Computed values

Within HSE12s, the (010) surface of PtPdTeSe3 (space group Pc) (18.0 Å film) is found to have an electronic density of states near the Fermi level (within about 0.2 eV) of 0.254 states/eV per atom.